Computed values

Formula	Space group	Case	Method	Remark	Result
CHf2O6	C222, orthorhombic	-	PBEsol	doubtful	hole effective mass (harmonic mean over directions) 2.529 m_0
Hf2ScNaO6	I-42m, tetragonal	-	PBE	-	hole effective mass (harmonic mean over directions) 1.248 m_0
Ga3P2As	P3m1, trigonal	+1.6% biaxial strain in the (0001) plane, other dimensions held	PBEsol	-	hole effective mass (harmonic mean over directions) 0.147 m_0; E_strained − E_unstrained 6.175 meV atom⁻¹; average in-plane stress (tensile positive) 2.988 GPa
Sn5CdS6	Pm, monoclinic	+1.5% biaxial strain in the (010) plane, other dimensions held	r2SCAN+rVV10	-	hole effective mass (harmonic mean over directions) 0.400 m_0; E_strained − E_unstrained 2.075 meV atom⁻¹; average in-plane stress (tensile positive) 0.891 GPa
orthorhombic PbF2	-	-1% biaxial strain in the (010) plane	PBEsol	-	hole effective mass (harmonic mean over directions) 1.656 m_0; E_strained − E_unstrained 0.789 meV atom⁻¹; average in-plane stress (tensile positive) -0.816 GPa
ferroelectric LiNbO3	R3c	-	GLLB-SC	doubtful	hole effective mass (harmonic mean over directions) 2.389 m_0
cubic TaKO3	-	-	PBEsol	doubtful	hole effective mass (harmonic mean over directions) 1.452 m_0
TiBr2	-	two-dimensional crystal, -1.2% uniaxial strain along a shortest lattice vector	r2SCAN	-	hole effective mass (harmonic mean over directions) 2.103 m_0; E_strained − E_unstrained 1.368 meV atom⁻¹; in-plane uniaxial stress (+ tensile, − compressive) -0.920 N/m
NaCl-type SrTe	-	+0.8% biaxial strain in the (001) plane	r2SCAN	-	hole effective mass (harmonic mean over directions) 0.388 m_0; E_strained − E_unstrained 1.210 meV atom⁻¹; average in-plane stress (tensile positive) 0.688 GPa
AlYO3	Imma, orthorhombic	-	PBEsol	-	hole effective mass (harmonic mean over directions) 0.962 m_0
Sn2HfBa3O9	Cmmm, orthorhombic	-	PBE	doubtful	hole effective mass (harmonic mean over directions) 1.096 m_0
Zn2CdS3	P3m1, trigonal	-0.8% biaxial strain in the (0001) plane	PBE	-	hole effective mass (harmonic mean over directions) 0.492 m_0